Computed values

r2SCANh gives In2TeO6 [P321] an electronic part of the relative permittivity (ε_el) of 3.80, a frequency of the softest optical mode at the Brillouin-zone center of 104 cm-1 and a highest Γ-point phonon frequency including LO–TO splitting of 791 cm-1.
HSEsol gives CsErSe2 [R-3m] an electronic part of the relative permittivity (ε_el) of 5.09, a frequency of the softest optical mode at the Brillouin-zone center of 56 cm-1 and a highest Γ-point phonon frequency including LO–TO splitting of 202 cm-1.